Calculated properties

According to DD-RSH-CAM, interstitial Mg in ZrSiO4 in I41/amd (remark: this charge state isn't settled) has a d_min(Mg–O), q = -1 of 1.86 angstrom. According to HSE06, substitutional magnesium on the barium site in rhombohedral barium metatitanate (remark: this charge state isn't settled) has a d_min(Mg–O), q = +4 of 2.09 angstrom and a displacement of Mg from the lattice site in charge state +4 of 0.83 angstrom.